| Compound | Case | Functional | Remark | Result |
|---|---|---|---|---|
| clean Ru(0001) | reaction Mo(cht)(CO)3 → C10H7MoO3* + H* (by C-H scission; Mo(cht)(CO)3 = tricarbonyl(cycloheptatriene)molybdenum), 1.01 nm² supercell | r²SCAN+rVV10 | this method missed its lab check on barriers; the adsorbed molecule has a nearly broken bond | ΔE‡ (from the adsorbed state) 1.01 eV |
| methylated amorphous SiO$_{2}$ as a model for SiOCH, with 2.8 Si–CH$_{3}$ nm⁻² and 1.4 OH nm⁻² | reaction OH* + CF3C2H4SH → C3H4F3S* + H2O, 1.45 nm² supercell | ωB97M-V//r²SCAN+rVV10 | r2SCAN+rVV10 missed its lab check on barriers; one patch of a glass that a learned potential made; the slab may have a lower form | ΔE‡ (from the adsorbed state) 1.82 eV; transition-state energy relative to the separated reactants 1.07 eV |
| otherwise clean Si(001)-2×1 | reaction CH3* → CH2* + H* (decomposition of an adsorbed fragment; the group's H moves to a surface Si atom that is two bonds from its site, and its C atom bonds to a surface Si atom that is bonded to its site) at the two atoms of one dimer (Si-CH3 and Si-H), 2.36 nm² cell | rev-vdW-DF2//r²SCAN+rVV10 | r2SCAN+rVV10 missed its lab check on barriers; a bare dimer is flat rather than buckled in some state; a state with two lone dangling bonds may have a lower, spin-polarized form | barrier height 2.11 eV; ΔE‡_rev 1.54 eV |
| H/Ge(100)-(2×1) with H-Ge-Ge-H dimers | etch step (*Ge)GeF3 + H2O(g) → *GeH + GeF3(OH)(g) (H2O breaking the last Ge-Ge back bond; once the site has reacted with 2 HF), 1.28 nm² surface cell | rev-vdW-DF2//r²SCAN+rVV10 | r2SCAN+rVV10 missed its lab check on barriers | intrinsic activation barrier (referenced to the adsorbed reactants) 2.13 eV; transition-state energy relative to the separated reactants 1.82 eV |
| (0001) surface of β-Si$_{3}$N$_{4}$ covered by 6.0 NH$_{2}$ and 6.0 NH per nm² | reaction N-Hf(NH2)2(NEtMe)* + NH3 → N-Hf(NH2)3* + HNEtMe (co-reactant's ligand exchange; following N-H* + Hf(NEtMe)4 → N-Hf(NEtMe)3* + HNEtMe and then N-Hf(NEtMe)3* + NH3 → N-Hf(NH2)(NEtMe)2* + HNEtMe and then N-Hf(NH2)(NEtMe)2* + NH3 → N-Hf(NH2)2(NEtMe)* + HNEtMe; the grafted Hf is bonded to one NH and one NH2 of the surface), 1.50 nm² surface cell | ωB97M-V//r²SCAN+rVV10 | r2SCAN+rVV10 missed its lab check on barriers | transition-state energy relative to the adsorbed state 0.94 eV; transition-state energy relative to the separated reactants 0.38 eV; reverse barrier height with respect to the products in their adsorbed state 0.55 eV; ΔE‡_overall, largest rise from any state to a subsequent one, desorption step included 0.94 eV |
| 2×1 reconstruction of the clean Si(001) surface | reaction GeH4(g) → GeH3* + H* (dissociative adsorption) at the two atoms of one dimer (bare Ge and bare Ge), 2.36 nm² surface cell | HSE06-D3(BJ)//r²SCAN+rVV10 | r2SCAN+rVV10 missed its lab check on barriers | transition-state energy relative to the adsorbed state 0.70 eV; transition-state energy relative to the separated reactants 0.14 eV; ΔE‡_rev 1.98 eV; energetic span of the reaction path (largest rise from any state to a later one) 0.70 eV |